Simulation summary

Crystal, System, Functional, Remark, "log10 of the site-normalised net rate (s⁻¹) at 150 °C, parallel reactions not considered", "log10 of the site-normalised net rate (s⁻¹) at 250 °C, parallel reactions not considered", "log10 of the site-normalised net rate (s⁻¹) at 350 °C, parallel reactions not considered"
clean tungsten (110) surface, "reaction HfCl4 → HfCl3* + Cl* at a full inhibitor layer of butylamine (bound by BuNH2 → C4H10N* + ½ H2; 6.1 per nm²), less one molecule per cell,, 1.48 nm² surface unit cell, gas-phase pressure of 10 Pa", transition-state theory on rev-vdW-DF2//r2SCAN+rVV10, "not checked against measurements; from a constrained structure, not a true saddle; the inhibitors move aside, over an unknown barrier; the product can fall back, so it assumes a further step that takes 1 s; the top may be a constrained point on the way into the layer; with estimated vibrations", -23.7, -19.6, -18.4